Calculated properties

Formula; Space group; Theory; ħω_p [eV]; Square root of the mean-square Fermi velocity [×10⁵ m/s]; ρ0λ product [×10⁻¹⁶ Ω m²]; Lowest plasma frequency ωp [eV]; Largest principal plasma frequency [eV]; Figure of merit ρλ along the optimal transport axis [×10⁻¹⁶ Ω m²]
YPdBi; P63mc; r²SCAN; 0.93; 3.10; 257; 0.72; 1.02; 240